First-principles data

Q: What does PBEsol ΔSCF on r²SCAN geometries give for a Ti atom (bonded to 1 H at 1.76 Å and 5 N at 2.03 to 2.15 Å; bonded to the added H; in the electrode's outer plane) at interstitial H (1.6 Å into the amorphous HfO2 from the electrode's outer plane) in a stack of amorphous HfO₂ layer between (001)-oriented TiN electrodes (remark: atoms' shifts narrowly missed their lab check; one small model of the interface; the stack has a lower, rebuilt form; includes a wider rearrangement of the stack; atoms move off their sites)?
A: The Ti 2p3/2 core-electron binding energy (CEBE) from the Fermi level, with one-line calibration to experiment is 455.31 eV, the Ti 2p binding energy shift with respect to the average peak position within the electrode without the defect is -0.30 eV, the titanium 2p chemical shift excluding final-state screening, referred to the average photoemission line inside the electrode when the defect is not present is -0.40 eV and the Ti 2p BE shift due to core-hole screening, relative to the mean line inside the electrode with the defect absent is 0.10 eV.

Q: What does PBEsol ΔSCF on r²SCAN+rVV10 geometries give for a surface Ti atom (bonded to 5 O, and to C of the adsorbate; 0.8 Å below the adsorbate-free surface's top heavy atom) beside intact adsorbed CO on clean anatase TiO₂(101) surface (adsorbate coverage of 0.86 per nm²) (remark: its calibration, in a metal, may not carry over; less sure for a transition metal in a compound)?
A: The Ti 2p3/2 binding energy (referenced to the vacuum level of the adsorbate-free surface, calibrated to one measured line) is 462.97 eV.

Task: estimate the PBEsol ΔSCF on r²SCAN+rVV10 geometries result for a surface Ti atom (bonded to 5 N and H, and to C of the adsorbate; 0.1 Å below the adsorbate-free surface's top heavy atom) beside the adsorbed product of the step AlMe2* → AlMe* + Me* (earlier: AlMe3 monomer dissociates at its bond to Me) on bare TiN(100) surface (adsorbate coverage of 0.86 per nm²) (remark: its lab check passed, but had no case like this; the program warned about the relaxation's electronic state; its calibration, in a metal, may not carry over; the product may have lower forms).
Answer: EB(Ti 2p3/2) (EF = 0, calibrated to one experimental line) 454.92 eV

Q: What does PBEsol ΔSCF on r²SCAN+rVV10 geometries give for a Ti atom (in Cl3Ti; bonded to 3 Cl, and to 2 N of the surface) of the adsorbed product of the step N-H* + TiCl4 → N-TiCl3* + HCl on AlN(101̄0) with coadsorbed NH₂ and H, one on each first-layer Al and N atom, respectively (adsorbate coverage of 1.08 per nm²) (remark: its lab check passed, but had no case like this; its calibration, in a metal, may not carry over; the product may have lower forms; less sure for a transition metal in a compound)?
A: The Ti 2p3/2 binding energy (referenced to the vacuum level of the adsorbate-free surface, calibrated to one measured line) is 459.47 eV.